Calculated properties

Q: What does N12 give for Ga2Al4P3As3 (space group Cm) (remark: doubtful)?
A: The m_e* is 0.36 mₑ.

Q: What does DFT-LDA give for SiH3F (space group P21/c)?
A: The m_e* is 0.85 mₑ.

Q: What does r2SCAN meta-GGA give for Al6Si5 (space group R-3c) (ε_[0001] = +1%, uniaxial)?
A: The m_e* is 0.24 mₑ.

Q: What does TASK give for Ga6Te2Se3S (space group P3m1)?
A: The m_e* is 0.21 mₑ.

Q: What does EV93 give for TlNaZn3O4 (space group Cm)?
A: The m_e* is 0.79 mₑ.

Task: estimate the r2SCAN meta-GGA result for Na2ThSb2 (space group P-3m1) (sheared by +1.5% between the [1-100] and [11-20] axes) (remark: doubtful).
Answer: m_e* 0.64 mₑ

Task: estimate the r2SCAN+rVV10 result for C28H22O2S4 (space group P21/c) (at a pressure of 1.5 GPa) (remark: doubtful: the cell isn't fully relaxed).
Answer: m_e* 1.95 mₑ

Q: What does DFT-LDA give for wurtzite CdTe (space group P63mc) ((10-10)-plane biaxial strain: +1.6%)?
A: The m_e* is 0.05 mₑ.
As measured, unstrained CdTe (zincblende, F-43m) has an electron mass of 0.11 m_e (300 K).

Task: estimate the r2SCAN meta-GGA result for BeZn3TeS3 (space group Amm2).
Answer: m_e* 0.23 mₑ

Q: What does r2SCAN meta-GGA give for C28F14S2 (space group P-1) (remark: doubtful)?
A: The m_e* is 6.93 mₑ.

Task: estimate the HSE06 hybrid DFT result for K2Sb2SSe3 (space group P1) (at a pressure of 4 GPa) (remark: doubtful).
Answer: m_e* 0.29 mₑ

Task: estimate the r2SCAN+SOC result for MgTa2O6 (space group P42/mnm) (+1.5% uniaxial strain along [110]).
Answer: m_e* 1.64 mₑ

Q: What does DFT-LDA give for C6H22Br4N2Sn (space group P-1)?
A: The m_e* is 0.90 mₑ.

Q: What does r2SCAN+rVV10 give for Mg2Zn5S7 (space group R3m)?
A: The m_e* is 0.22 mₑ.

Q: What does rVV10 give for ZrPtS4 (space group P-1)?
A: The m_e* is 0.96 mₑ.

Q: What does r2SCAN meta-GGA give for Ag4CuCl5 (space group R3m)?
A: The m_e* is 0.30 mₑ.

Task: estimate the r2SCAN meta-GGA result for In2HfZrF10 (space group Cm) (with the lattice vectors of In2ZrTiF10) (remark: doubtful).
Answer: m_e* 3.42 mₑ

Q: What does r2SCAN+D3(BJ)-ATM+SOC give for C4H12Br6O4Ta2 (space group P-1) (at a pressure of 1 GPa) (remark: doubtful)?
A: The m_e* is 6.97 mₑ.

Task: estimate the rSCAN result for LiCa2AlSe4 (space group I-4).
Answer: m_e* 0.36 mₑ

Task: estimate the rev-vdW-DF2 result for InAl3S4 (space group P63mc).
Answer: m_e* 0.56 mₑ

Task: estimate the r2SCAN meta-GGA result for La2TaN3O (space group Immm) (remark: doubtful).
Answer: m_e* 0.31 mₑ

Task: estimate the GLLB-SC result for Sr2TaNbN2O4 (space group P4cc).
Answer: m_e* 0.72 mₑ

Q: What does GGA-PBEsol give for zinc-blende BeS ((111) plane strained biaxially by +1.5%, remaining dimensions unchanged)?
A: The m_e* is 0.36 mₑ.

Q: What does r2SCAN meta-GGA give for LaTaN2O (space group Fmmm) (ε_[100] = +1.5%, uniaxial)?
A: The m_e* is 0.38 mₑ.